Calculated properties

formula; system; functional; remark; result
amorphous In-Ga oxide (In:Ga = 1:5); "Ga atom (neighbours O at 1.83, 1.87, 1.87 and 1.88 Å; nearest metal Ga at 3.01 Å; 4.72 Å from the defect) at an O vacancy (charge +1; the missing O was bonded to 1 In and 2 Ga; nearest metals In at 2.0 Å, Ga at 2.0 Å, Ga at 3.1 Å, Ga at 3.1 Å and Ga at 3.5 Å)"; DFT (r2SCAN); "a learned potential made the glass; this form is never the stable one in HSE06"; "s-channel spin population in the atom's projector augmented-wave sphere 0.007 electrons; p contribution to the atom's net spin in its projector augmented-wave (PAW) sphere 0.006 electrons; on-site d spin population (PAW sphere) 0.001 electrons"
isolated Cu atom on Ru(0001) precovered with 1/4 monolayer of S; -; transition-state theory on r2SCAN+rVV10; "not checked against measurements; the added element's arrangement is assumed"; "hop frequency per pathway in the easiest direction at 25 °C 1.3e+08 s⁻¹; hop frequency per pathway in the easiest direction at 100 °C 8.2e+08 s⁻¹; hop frequency per pathway in the easiest direction at 250 °C 6.7e+09 s⁻¹; hop frequency per pathway in the easiest direction at 400 °C 2.1e+10 s⁻¹"